According to WC, C15 PuNi₂ has a magnetic moment of 1.69 μ_B/atom.

At the BEEF-vdW level, WZnAl₂ [I4̄m2] shows a density of states N(E) averaged over approximately EF ± 0.2 eV of 0.147 states/eV per atom, a Hill shear modulus of 103.6 GPa, an aggregate Young's modulus Y (VRH) of 251.6 GPa, a c11 of 256.7 GPa, a c12 of 124.2 GPa and a c13 of 68.60 GPa.